Simulation summary

At the rev-vdW-DF2 level, the band of the O-H stretch of hydrogen-bonded OH bonded to Si (one mode per cell) at the reacting site after the step O-H* + HfCp2Cl2 → O-Hf(C5H5)2Cl* + HCl on SiO₂(101) (α-cristobalite, 4.9 single silanols/nm²) (1.6 nm² per periodic cell) (remark: such values missed their lab check in r2SCAN+rVV10; the product may have lower forms) shows a harmonic frequency of 3419 cm⁻¹.